DFT results

## NbWGeSi3 (space group P4mm), neutral N interstitial, 24-atom cell, from the pure elements
HSE06 results
remark: doubtful: it includes the strain energy of another functional's geometry
defect formation enthalpy ΔH_f: 2.9 eV

## hexagonal Ni5Ir (space group P-62m), (10-10) facet, 7.5 Å film
HSE06 results
magnetic moment per atom: 0.9 μB per atom

## hexagonal Zn12ZrHfY2 (space group P-6m2)
PET-OMat-S (machine-learned potential) results
cell volume per atom: 17 Å^3/atom

## rhombohedral Ni2PdPt (space group R-3m), (11-20) facet, 5.3 Å film
r2SCAN results
vacuum work function: 4.8 eV

## rhombohedral In4Ni2Mg (space group R-3m)
r2SCAN results
E_form: -0.1 eV/atom

## cubic CmAs (space group Fm-3m), (001) facet, 8.7 Å film
optB86b-vdW+SOC results
D(E) averaged from about 0.2 eV below to about 0.2 eV above E_F: 0.158 states/eV per atom
max. atomic spin moment m_s: 6.465 μB
max. abs. orbital moment on a single atom: 0.111 μB

## CaF2 (space group Pnma), Rh substituting for Ca, 1 in 8
LAK results
net μ_spin per cell: 3 μB
max. atomic spin moment m_s: 2.549 μB

## Mo3Ag (space group Cmmm)
r²SCAN+rVV10 results
calculated VBM–CBM gap: 0.0 eV